{"formula": "interstitial O near the interface of amorphous HfO2 on amorphous InGaZnO4", "case": "0.5 Å into the amorphous HfO2 from interface 1, bonded to 1 O + 1 Zn at charge +2, bonded to 1 Hf + 1 In + 1 Zn at charge -2, Fermi level at the VBM of amorphous InGaZnO4, against O2 molecules", "xc": "HSE06", "remark": "one site in one model; includes a wider rearrangement of the stack; the defect moves or rebonds away from this site; not converged with the cell's size; its depth differs with its charge; not checked against measurements", "formation energy (charge -2) [eV]": 4.40}
{"formula": "nitrogen substituting for oxygen in amorphous In₂O₃", "case": "O site whose first shell was In at 2.17, 2.18, 2.29 and 2.37 Å, electron chemical potential at the CBM, atomic chemical potentials set by ½N₂ and ½O₂", "xc": "HSE06", "remark": "a learned potential made the glass; not checked against measurements, and a related check on crystals missed; one site in one model", "formation energy (charge +1) [eV]": 4.40, "formation energy (charge -1) [eV]": 4.80}
{"formula": "AlCpI adsorbed on Al-terminated γ-TiAl(110)", "xc": "RPBE//rev-vdW-DF2", "remark": "the same calculation in rev-vdW-DF2 missed its lab check", "formation energy (against Al(s), CH4(g), HI(g) and H2(g)) [eV]": 4.76}
{"formula": "SiCl2N(CH3)2 adsorbed on Si-terminated C54-TiSi2(111)", "xc": "r2SCAN+rVV10//rev-vdW-DF2", "remark": "the same calculation in rev-vdW-DF2 missed its lab check", "formation energy (against CH4(g), NH3(g), SiH4(g), HCl(g) and H2(g)) [eV]": -1.39}
{"formula": "N on O's site in amorphous In-Ga-Zn oxide (In:Ga:Zn = 3:2:1)", "case": "at an O site originally bonded to Ga at 1.82 Å, Zn at 1.88 Å, In at 2.14 Å, Fermi level at the conduction band minimum, against ½N2 and ½O2", "xc": "HSE06 (relaxed in HSE06)", "remark": "a learned potential made the glass; not checked against measurements, and a related check on crystals missed; one site in one model", "formation energy (charge +1) [eV]": 4.45, "formation energy (charge 0) [eV]": 4.48}
{"formula": "BH2 adsorbed on Mo(110) precovered with 2.9 (CH3)3CN per nm²", "case": "1.75 nm² cell", "xc": "optB88-vdW//rev-vdW-DF2", "remark": "the same calculation in rev-vdW-DF2 missed its lab check on clean surfaces", "formation energy (against BH3(g) and H2(g)) [eV]": -2.20}
{"formula": "SiCl2SiCl3 adsorbed on Si-terminated ZrSi2(021) (axes c < a < b)", "xc": "RPBE//rev-vdW-DF2", "remark": "the same calculation in rev-vdW-DF2 missed its lab check", "formation energy (against HCl(g), SiH4(g) and H2(g)) [eV]": -3.28}
{"formula": "CC(O)CHC(CF2)O adsorbed on Cu(111)", "xc": "optB88-vdW//rev-vdW-DF2", "remark": "the same calculation in rev-vdW-DF2 missed its lab check", "formation energy (against CH4(g), H2O(g), HF(g) and H2(g)) [eV]": 10.36}
{"formula": "chlorine substituting for oxygen in amorphous InGaZnO₄ with a low density of 5.53 g/cm³", "case": "½Cl₂ and ½O₂ reservoirs, electron chemical potential at the CBM, O site with Ga/Zn/In bonds of 1.85/1.93/2.14 Å in the defect-free cell", "xc": "DD-PBE0", "remark": "a learned potential made the glass; not checked against measurements; one site in one model; the ion has left its site, so it's more like an interstitial near a neutral vacancy; includes a lasting rearrangement of the glass", "formation energy (charge -1) [eV]": 1.24}
{"formula": "N(CH₃)₂/NiAl(110) with mixed Al/Ni termination", "xc": "rev-vdW-DF2", "remark": "this method missed its lab check", "formation energy (against CH4(g), NH3(g) and H2(g)) [eV]": 1.47}
{"formula": "SiHCH3 adsorbed on Si-terminated CoSi2(111)", "xc": "rev-vdW-DF2", "remark": "this method missed its lab check", "formation energy (against CH4(g), SiH4(g) and H2(g)) [eV]": -0.66}
{"formula": "Si(CH₃)₂(OC(CH₃)(CHC(CH₃)(O))) on a (0001)-oriented ruthenium surface", "xc": "rev-vdW-DF2", "remark": "this method missed its lab check", "formation energy (against CH4(g), H2O(g), SiH4(g) and H2(g)) [eV]": 2.46}
{"formula": "Cl interstitial in amorphous In-Zn-O (In:Zn = 1:5)", "case": "three-coordinate chloride site when q = -1, r(Zn–Cl) = 2.35, 2.52 and 2.61 Å, E_C − E_F = 0, ½Cl₂ reference state", "xc": "HISS", "remark": "a learned potential made the glass; not checked against measurements; one site in one model", "formation energy (charge -1) [eV]": -1.15}
{"formula": "AlH(acac) adsorbed on the Rh(111) surface", "case": "acac: acetylacetonate", "xc": "RPBE//rev-vdW-DF2", "remark": "the same calculation in rev-vdW-DF2 missed its lab check", "formation energy (against Al(s), CH4(g), H2O(g) and H2(g)) [eV]": 3.29}
{"formula": "interstitial O in amorphous In-Ga oxide (In:Ga = 3:1)", "case": "at a site where it rests at charge 0 as a peroxide ion, with O bonded to In at 2.11 Å, In at 2.13 Å, and O bonded to In at 2.12 Å, Ga at 2.14 Å, Fermi level at the conduction band minimum, against ½O2", "xc": "HSE06", "remark": "a learned potential made the glass; not checked against measurements, and a related check on crystals missed; a single hole may be bound too weakly; one site in one model", "formation energy (charge -1) [eV]": 1.02}
{"formula": "CH₂CHCH₂ adsorbed on (100)-oriented CoSi with Co/Si termination after predeposition of 13.7 Si atoms/nm²", "case": "surface cell area 1.17 nm²", "xc": "r2SCAN+rVV10//rev-vdW-DF2", "remark": "the same calculation in rev-vdW-DF2 missed its lab check on clean surfaces; the surface itself rearranges; the layer rearranges into a higher form than its reference, and a lower one may exist; the slab's lower magnetic state isn't used", "formation energy (against CH4(g) and H2(g)) [eV]": 1.74, "change in adsorption energy from the clean surface (positive if weaker) [eV]": -0.28}
{"formula": "V_O defect in the interface region of a-Al₂O₃ on a-SiO₂", "case": "d = 4.5 Å from interface 2 into a-SiO₂, local coordination 2 × Si, E_F = E_V (a-Al₂O₃), μ ref. O₂ molecule", "xc": "HISS", "remark": "one site in one model; not converged with the cell's size; not checked against measurements", "formation energy (charge +2) [eV]": -1.36}
{"formula": "Mo(N(CH3)2)2 adsorbed on Si-terminated tetragonal MoSi2(112)", "xc": "optB88-vdW//rev-vdW-DF2", "remark": "the same calculation in rev-vdW-DF2 missed its lab check", "formation energy (against Mo(s), CH4(g), NH3(g) and H2(g)) [eV]": 1.25}
{"formula": "N_O in amorphous In-Zn oxide (In:Zn = 5:1)", "case": "O position with first-shell Zn at 1.97, 2.01 Å and In at 2.16, 2.18 Å in the undefected host, E_F at the CB minimum, (1/2)N₂ and (1/2)O₂ as energy references", "xc": "HSE06", "remark": "a learned potential made the glass; not checked against measurements, and a related check on crystals missed; one site in one model", "formation energy (charge +1) [eV]": 5.02, "formation energy (charge -1) [eV]": 4.39}
{"formula": "CCNH/NiSi(111) with mixed Ni/Si termination", "xc": "rev-vdW-DF2", "remark": "this method missed its lab check", "formation energy (against CH4(g), NH3(g) and H2(g)) [eV]": 2.94}
{"formula": "nitrogen substituting for oxygen in amorphous indium gallium zinc oxide (In:Ga:Zn = 5:1:3)", "case": "O site originally coordinated by Ga (1.88 Å) and three In (2.16, 2.18, 2.23 Å), E_F at the CBM, referenced to ½N₂ and ½O₂", "xc": "r²SCAN", "remark": "a learned potential made the glass; not checked against measurements, and a related check on crystals missed; one site in one model", "formation energy (charge +1) [eV]": 5.51, "formation energy (charge -1) [eV]": 4.86}
{"formula": "H₂_i molecule in a-In-Ga-Zn-O at an In:Ga:Zn atomic ratio of 1:2:1", "case": "mean of sites neighboring voids, ε_F at the CBM, chemical potential set by H₂ gas", "xc": "HISS", "remark": "a learned potential made the glass; not checked against measurements", "formation energy (charge 0, where H2 stays whole) [eV]": 0.15}
{"formula": "Sc(CH₃NCH₂)/Al₃Sc(111) with mixed Al/Sc termination", "xc": "rev-vdW-DF2", "remark": "this method missed its lab check", "formation energy (against Sc(s), CH4(g), NH3(g) and H2(g)) [eV]": 1.06}
{"formula": "SiCl adsorbed on Ni-terminated δ-Ni2Si(100) (axes b < a < c)", "xc": "r2SCAN+rVV10//rev-vdW-DF2", "remark": "the same calculation in rev-vdW-DF2 missed its lab check", "formation energy (against SiH4(g), HCl(g) and H2(g)) [eV]": -1.72}